Calculated properties

| crystal | symmetry | case | method | remark | result |
|---|---|---|---|---|---|
| Bi2Te3 (dibismuth tritelluride) | C2/m, #12 | - | LDA | - | maximum zone-centre vibrational frequency of the computational cell 141.2 1/cm |
| Zn3Mg3S2Te2Se2 | Cm, #8 | - | r2SCAN | - | maximum zone-centre vibrational frequency of the computational cell 364.4 1/cm; E_mix (ref. Mg3Zn3S2Te4 and Mg3Zn3S2Se4, both Cm) 27.63 meV atom⁻¹ |
| B1 calcium monoselenide | - | - | r2SCAN | - | maximum zone-centre vibrational frequency of the computational cell 199.1 1/cm |
| FeRuPt2 | P4/mmm | - | HSE06 | doubtful | maximum zone-centre vibrational frequency of the computational cell 242.9 1/cm |
| SrCa3Au2Sb2 (strontium calcium gold antimonide) | P-4m2, #115 | - | LDA | - | maximum zone-centre vibrational frequency of the computational cell 222.5 1/cm; E_mix (ref. Sr2AuSb and Ca2AuSb, both Fm-3m) 9.575 meV atom⁻¹ |
| SrVNO2 | P4mm | on the lattice of SrNbNO2 | PET-OMAD-S (machine-learned potential) | - | maximum zone-centre vibrational frequency of the computational cell 1004 1/cm |
| tetragonal strontium molybdate(VI) | - | - | r2SCAN+D3(BJ)-ATM | - | maximum zone-centre vibrational frequency of the computational cell 904.9 1/cm |
| Zr2Te3SeCl4 | Cm, #8 | - | rVV10 | - | maximum zone-centre vibrational frequency of the computational cell 264.6 1/cm; E_mix (ref. ZrSe2Cl2 and ZrTe2Cl2, both C2/m) -5.900 meV atom⁻¹ |
| Cs2KNb3O9 | P3m1 | - | PET-OMat-S (machine-learned potential) | - | maximum zone-centre vibrational frequency of the computational cell 810.9 1/cm |
| SnS2 (stannic sulfide) | I-42d, #122 | - | r2SCAN | - | maximum zone-centre vibrational frequency of the computational cell 371.7 1/cm |
| CaO | P63/mmc | - | PBEsol | - | maximum zone-centre vibrational frequency of the computational cell 520.9 1/cm |
| Al2Te2S | P1 | - | r2SCAN | - | maximum zone-centre vibrational frequency of the computational cell 382.2 1/cm; E_mix (ref. Al2Te3 and Al2S3, both Cc) 47.84 meV atom⁻¹ |
| intermetallic Fe2GaV | Fm-3m, #225 | - | MACE-MPA-0 (machine-learned potential) | - | maximum zone-centre vibrational frequency of the computational cell 288.7 1/cm |
| Cd2ZnSe3 (cadmium zinc selenide) | Cc, #9 | - | PBEsol | - | maximum zone-centre vibrational frequency of the computational cell 210.5 1/cm |
| L10 PtPd | P4/mmm | on the lattice of MnPd | MACE-MPA-0 (machine-learned potential) | doubtful: it relaxed to a cell whose proportions differ from the given one's by over 8% | maximum zone-centre vibrational frequency of the computational cell 183.7 1/cm |
| Mn3HgTe4 | P1 | +3% uniaxial strain along [010], other dimensions held | PET-OMat-S (machine-learned potential) | - | maximum zone-centre vibrational frequency of the computational cell 172.6 1/cm |
| Bi2SbAsSe2Te4 | Pm, #6 | - | r2SCAN+D3(BJ) | - | maximum zone-centre vibrational frequency of the computational cell 184.9 1/cm; E_mix (ref. BiSbSeTe2 and BiAsSeTe2, both P2/m) -0.545 meV atom⁻¹ |
| Ba2AsI | R-3m, #166 | - | HSE06 | - | maximum zone-centre vibrational frequency of the computational cell 136.7 1/cm |
| HfAg2Cs2Se2S2 | C2, #5 | - | HSE06 | - | maximum zone-centre vibrational frequency of the computational cell 360.7 1/cm; E_mix (ref. Cs2Ag2HfSe4 and Cs2Ag2HfS4, both C222) 0.595 meV atom⁻¹ |
| VWGe4 | C2/m | - | PET-MAD-S 1.6 (machine-learned potential) | - | maximum zone-centre vibrational frequency of the computational cell 299.1 1/cm |
| FeCaOTe | P2_1/m, #11 | at the lattice parameters of CaFeOSe | r2SCAN | - | maximum zone-centre vibrational frequency of the computational cell 549.8 1/cm |
| KRbMg2Bi2 | P4mm | - | PBEsol0 | - | maximum zone-centre vibrational frequency of the computational cell 258.2 1/cm; E_mix (ref. RbMgBi and KMgBi, both P4/nmm) 2.055 meV atom⁻¹ |
| tetragonal barium dioxide | - | - | PBEsol | - | maximum zone-centre vibrational frequency of the computational cell 921.8 1/cm |
| Li2MgCdAs2 (lithium magnesium cadmium arsenide) | P-4m2, #115 | - | MACE-MPA-0 (machine-learned potential) | - | maximum zone-centre vibrational frequency of the computational cell 320.6 1/cm |